First-principles data

[r²SCAN ΔSCF on r²SCAN+rVV10 geometries] clean InP(110) surface, surface In atom (bonded to 2 P, and to O of the adsorbate; 0.6 Å below the adsorbate-free surface's top heavy atom) beside reacted RuO4 (split into O3Ru (on In and P) and O (on In and P)), coverage 0.68 per nm² (remark: its lab check passed, but had no case like this; its calibration, in a metal, may not carry over; other products may be lower): core-level In 3d5/2 binding energy (from the vacuum level of the adsorbate-free surface, calibrated to one measured line) = 450.05 eV
[PBEsol ΔSCF on r²SCAN+rVV10 geometries] hydroxylated bixbyite In2O3(111) surface with 3.4 bridging OH groups per nm², surface In atom (bonded to 5 O; 1.5 Å below the adsorbate-free surface's top heavy atom) beside the adsorbed product of the step O-GaEt2* + H2O → O-GaEt(OH)* + C2H6 (earlier: GaEt3 binds at O-H and loses Et as C2H6), coverage 0.56 per nm² (remark: its lab check passed, but had no case like this; its calibration, in a metal, may not carry over; the product may have lower forms): core-level In 3d5/2 binding energy (from the vacuum level of the adsorbate-free surface, calibrated to one measured line) = 448.68 eV